Computed values

crystal & system & theory & remark & ruthenium 3d5/2 electron binding energy below the Fermi level after calibration against a single experimental peak [eV] & ΔBE(Ru 3d5/2) vs. the substrate peak [eV] \\
\hline
bare Ru(0001) & surface Ru atom (bonded to H and 9 Ru; level with the adsorbate-free surface's top heavy atom; one of 4 alike) beside reacted SiH4 (split into SiH (on Ru) and 3 × H (on Ru)), coverage 0.99 per nm² & PBEsol ΔSCF on r²SCAN+rVV10 geometries & its lab check passed, but had no case like this; other products may be lower & 279.71 & -0.29 \\